Computed values

With r2SCAN ΔSCF on r2SCAN+rVV10 geometries, we obtain for a surface O atom (bonded to H and 3 Hf; donating an H bond to O; 1.5 Å below the adsorbate-free surface's top heavy atom) beside reacted acetic acid (split into C2H3O2 (on Hf) and H (on O)) on hydroxyl-covered m-HfO₂(1̄11) with terminal OH at 2.3/nm², bridging OH at 2.3/nm² and H₂O at 2.3/nm² (adsorbed at an areal density of 0.76/nm²) (remark: its lab check passed, but had no case like this; other products may be lower) a binding energy E_b of the oxygen 1s level with respect to the vacuum level of the surface without adsorbates (calibrated to one measured line) of 536.27 eV, an O 1s CLS relative to the substrate component of 1.54 eV, an initial-state term of ΔE_B(O 1s) relative to the substrate line of 0.83 eV and a final-state (screening) contribution to the O 1s binding energy shift from the substrate line of 0.71 eV.

Calculations on a surface O atom (bonded to Si, and to Al of the adsorbate; 0.3 Å below the adsorbate-free surface's top heavy atom) beside the adsorbed product of the step O-SiMe3* + Al2Me6 → O-Al2Me5* + SiMe4 (earlier: SiMe3(NMe2) binds at O-H and loses NMe2 as HNMe2) on (101) face of alpha-cristobalite SiO₂ carrying 4.9 hydroxyls per square nanometre as single silanols (adsorbed at an areal density of 0.61/nm²) with HSE06 ΔSCF on r2SCAN+rVV10 geometries (remark: its lab check passed, but had no case like this; the product may have lower forms) yield a binding energy E_b of the oxygen 1s level with respect to the vacuum level of the surface without adsorbates (calibrated to one measured line) of 536.61 eV and an O 1s CLS relative to the substrate component of -1.35 eV.